r2SCAN+rVV10 run on antipolar orthorhombic (Pbca) ZrO2 with Be on 3.12% of the cation sites and compensating vacancies on 1.56% of the O sites, clamped to the polar phase's (111) plane at 0% biaxial strain, in its own lowest orientation, one quasi-random Zr31BeO63 cell (remark: not checked against measurements) finished: shortest lattice parameter of the pseudocubic cell = 5.047 Å, second-longest pseudocubic lattice parameter = 5.093 Å, longest pseudocubic lattice parameter = 5.271 Å
LDA run on Ge,Sn co-doped antipolar orthorhombic Pbca ZrO₂ with 6.25% Ge and 6.25% Sn on the cation sites, stress-free, one quasi-random Zr28Ge2Sn2O64 cell (remark: not checked against measurements) finished: shortest lattice parameter of the pseudocubic cell = 4.978 Å, second-longest pseudocubic lattice parameter = 5.016 Å, longest pseudocubic lattice parameter = 5.180 Å